Ag$_{3}$SnSb (space group P2$_{1}$/m) was studied in r²SCAN, where its maximum ρλ over the transport axes equals 17.9 ×10⁻¹⁶ Ω m². Within r²SCAN, MnNiRh$_{6}$ (space group P4/mmm) is found to have a maximum ρλ over the transport axes of 8.42 ×10⁻¹⁶ Ω m². GdFe$_{2}$AsN (space group Cmcm) was studied in r²SCAN, where its maximum ρλ over the transport axes equals 78.9 ×10⁻¹⁶ Ω m². Within r²SCAN, V$_{2}$MnFe (space group P4/mmm) is found to have a maximum ρλ over the transport axes of 13.1 ×10⁻¹⁶ Ω m² and a spin polarization of the current of 87 %. Within r²SCAN, HfZrGa (space group Fmmm) is found to have a maximum ρλ over the transport axes of 20.0 ×10⁻¹⁶ Ω m². Within r²SCAN+rVV10, BiIn$_{3}$Te$_{2}$ (space group I4/mmm) is found to have a maximum ρλ over the transport axes of 28.5 ×10⁻¹⁶ Ω m². Ti$_{2}$NbIn$_{2}$ (space group C2/m) was studied in r²SCAN, where its maximum ρλ over the transport axes equals 31.0 ×10⁻¹⁶ Ω m². Ba3Zn4 (space group Cmcm) was studied in r²SCAN, where its maximum ρλ over the transport axes equals 35.9 ×10⁻¹⁶ Ω m². Mn3Ni4Ge4 (space group Immm) was studied in r²SCAN, where its maximum ρλ over the transport axes equals 19.5 ×10⁻¹⁶ Ω m² and its spin polarization of the current equals 56 %. Within r²SCAN, Ta$_{6}$CrMn$_{5}$ (space group Cmmm) is found to have a maximum ρλ over the transport axes of 15.2 ×10⁻¹⁶ Ω m² and a spin polarization of the current of 0.0 %. YV$_{6}$Sn$_{2}$Ge$_{4}$ (space group P6/mmm) was studied in r²SCAN, where its maximum ρλ over the transport axes equals 67.8 ×10⁻¹⁶ Ω m². Zr$_{3}$Pd$_{2}$CuAl$_{3}$ (space group P$\bar{6}$2m) was studied in r²SCAN, where its maximum ρλ over the transport axes equals 38.4 ×10⁻¹⁶ Ω m². Within r²SCAN, CaNi$_{3}$AgB (space group P6/mmm) is found to have a maximum ρλ over the transport axes of 28.7 ×10⁻¹⁶ Ω m². Within r²SCAN, LaYMn4Si4 (space group P4/mmm) is found to have a maximum ρλ over the transport axes of 46.6 ×10⁻¹⁶ Ω m². Y$_{3}$Zn$_{2}$Al$_{9}$ (space group Immm) was studied in r²SCAN, where its maximum ρλ over the transport axes equals 25.1 ×10⁻¹⁶ Ω m². Within r²SCAN+rVV10, ordered Ba$_{1.5}$Ca$_{0.5}$Pd (space group C2/m) is found to have a maximum ρλ over the transport axes of 64.2 ×10⁻¹⁶ Ω m². Within r²SCAN, Y$_{2}$NbRh$_{5}$Ga$_{2}$ (space group P4/mbm) is found to have a maximum ρλ over the transport axes of 66.9 ×10⁻¹⁶ Ω m². Within r²SCAN, Mg4Rh3Au (space group R-3m) is found to have a maximum ρλ over the transport axes of 12.0 ×10⁻¹⁶ Ω m². Within r²SCAN, RuIr$_{5}$ (space group Cmmm) is found to have a maximum ρλ over the transport axes of 5.50 ×10⁻¹⁶ Ω m². Within r²SCAN, Sc3ZrCo4 (space group P4/mmm) is found to have a maximum ρλ over the transport axes of 14.2 ×10⁻¹⁶ Ω m² and a spin polarization of the current of 50 %. Within r²SCAN, Na$_{2}$Sc$_{2}$Sb$_{2}$O (space group I4/mmm) is found to have a maximum ρλ over the transport axes of 342 ×10⁻¹⁶ Ω m². Within r²SCAN, Ba$_{3}$PtIn$_{3}$ (space group C2/m) is found to have a maximum ρλ over the transport axes of 69.7 ×10⁻¹⁶ Ω m². Within r²SCAN+U, NaCuCoO4 (space group P2/m) is found to have a maximum ρλ over the transport axes of 325 ×10⁻¹⁶ Ω m² and a spin polarization of the current of 100 %. Ti$_{3}$GeCN (space group P$\bar{3}$m1) was studied in r²SCAN, where its maximum ρλ over the transport axes equals 31.3 ×10⁻¹⁶ Ω m².